{"formula": "zinc silicate", "sg": "I-42d, tetragonal", "xc": "DD-r2SCANH with spin-orbit coupling", "excess of the least direct gap over the band gap by DD-r2SCANH [eV]": 0.06}
{"formula": "NaPtGaO4", "sg": "Imma", "xc": "DD-r2SCANH with spin-orbit coupling", "excess of the least direct gap over the band gap by DD-r2SCANH [eV]": 0.00}
{"formula": "OsAl3", "sg": "P42/mnm", "xc": "DD-r2SCANH with spin-orbit coupling", "excess of the least direct gap over the band gap by DD-r2SCANH [eV]": 0.56}
{"formula": "Ag4(SO4)Se", "sg": "P213", "xc": "DD-r2SCANH with spin-orbit coupling", "excess of the least direct gap over the band gap by DD-r2SCANH [eV]": 0.12}